## amorphous InGaZnO4, O atom (bonded to 1 In and 2 Ga; 3.39 Å from the defect) at interstitial H (charge -1; as a hydroxyl; nearest metals Ga at 2.2 Å, Ga at 2.5 Å, Ga at 2.7 Å, Zn at 2.8 Å and In at 3.0 Å)
HSE06 on r2SCAN geometries results
remark: such values missed their lab check; a learned potential made the glass; metals trap two of the electrons, and in HSE06 such forms are almost never as stable as charge +1; includes a lasting rearrangement of the glass
quadrupole coupling C_Q of ¹⁷O: 5.11 MHz

## reaction SiH2(AsH3)(g) + e⁻ → SiH2(g) + AsH3⁺(g) + 2e⁻
ωB97M-V//ωB97X-D3(BJ) results
remark: not checked against measurements
thermochemical threshold energy at 0 K: 10.43 eV

## a-Si4O5N2, one triplet O2 molecule, at one cell's bottleneck, in a ring of 7 Si, 2 N and 5 O atoms, centred 2.02 Å from the nearest atom of the undisturbed glass, closest contact O to N 2.32 Å
r2SCAN+rVV10 results
remark: not checked against measurements; a learned potential made the glass; the search can miss sites where the gas takes an electron or reacts
barrier to permeation (highest point of the easiest path through the glass, relative to the free gas): 2.03 eV
barrier to diffusion (highest point of the easiest path through the glass, relative to the lowest site): 2.29 eV
zero-point correction to the barrier to permeation: 0.06 eV

## reaction C6H6* → CHCHCHCHCHCH* on Mo(110)
harmonic transition-state theory on rev-vdW-DF2 results
remark: this method missed its lab check on barriers
log10 of the forward rate constant in s⁻¹ (200 °C): 2.4
log10 of the forward rate constant in s⁻¹ (300 °C): 4.2
log10 of the forward rate constant in s⁻¹ (400 °C): 5.5
log10 of the backward rate constant in s⁻¹ (300 °C): 1.7
log10 of the reaction probability per collision from the gas (300 °C): 0.0